Calculated properties

When the (0001) surface plane of MgSi₂H₂Br₂ (No. 166) is calculated with r²SCAN+rVV10, the surface energy is 0.08 J/m2.

We ran Meep, on r²SCAN on LiPtIn2 (Fm-3m) (gap: HSE06) and found that its mask's difference in best focus between two pitches is 8.8 nm and its contrast of the mask's dense lines is 93.5 %.